| crystal | symmetry | method | average interband ε₂ between 800 and 2500 nm |
|---|---|---|---|
| Ti2ReB2 | P4/mbm | r2SCAN | 28 |